compound  space group  system  theory  electron affinity [eV]
tetragonal Y4Si2O7S3  I41/amd  (101) face, terminated by half a layer of S, with Si beneath, from the bulk band edges  r²SCAN  2.78
monoclinic Cu2ZnSiTe3S  Cm  (11-1) face, terminated by half a layer of Zn, with S beneath, from the bulk band edges  r²SCAN  4.61
trigonal SrRh2O6  P-31m  (10-11) face, terminated by 2 O, with Rh beneath, from the bulk band edges  HSE06  5.48
hexagonal CaIn2P2  P63/mmc  (10-10) face, terminated by In (out of InP), with P (out of InP) and Ca beneath, from the bulk band edges  r²SCAN  2.22
CdI2-type TiCl2  P-3m1  (11-22) surface, ending in half a plane of Cl over Ti, 2 Cl and Ti, from the bulk band edges  HSE06  2.55
triclinic C24H28B2CaN16O2  P-1  (011) face, terminated by H (out of C2H2N), with CHN (out of C3H3N), half a layer of C2N2, C2H2 (out of C3H3N), H, H, C2H2, C2HN (out of C2H2N) and N beneath, from the bulk band edges  r2SCAN+rVV10  1.99
K2NiO2  I4/mmm  (101) surface, ending in K over O, from the bulk band edges  HSE06  0.22
C18H20Cu2I2N2O4S2  P-1  (10-1) surface, ending in OH (out of O2H) over O (out of O2H) and H, from the bulk band edges  HSE06  4.39